DFT results

## hydroxylated monoclinic HfO2(-111), with 2.3 terminal OH, 2.3 bridging OH and 2.3 H2O per nm², reaction O-H* + Zr(NMe2)4 → O-Zr(NMe2)3* + HNMe2 (first ligand exchange), 1.31 nm² cell
r2SCAN+rVV10 results
remark: other bonds change too
transition-state interatomic distance of the H–N bond made in the reaction: 1.40 angstrom
transition-state interatomic distance of the Zr–O bond made in the reaction: 2.24 angstrom
TS bond length of the O–H bond that is cleaved: 1.11 angstrom
TS bond length of the Zr–N bond that is cleaved: 2.16 angstrom
lower-bound estimate of the transition structure's imaginary frequency: 83 cm⁻¹

## OH-terminated α-cristobalite SiO₂(101) with 4.9 OH nm⁻² as single silanols, reaction O-Ta(NMe2)4* + H2O + H2O → O-Ta(NMe2)3(OH)* + HNMe2 + H2O (co-reactant's ligand exchange; following O-H* + Ta(NMe2)5 → O-Ta(NMe2)4* + HNMe2; the grafted Ta is bonded to one O of the surface), simulation cell of area 1.63 nm²
r2SCAN+rVV10 results
zero-point correction to the barrier height measured from the adsorbed reactants: -0.05 eV
ΔE_ZPE of the TS, referenced to infinitely separated reactants: 0.14 eV
zero-point correction to the co-adsorption energy of both molecules before reaction: 0.20 eV
zero-point energy correction to the reaction energy (separated reactants to separated products): 0.06 eV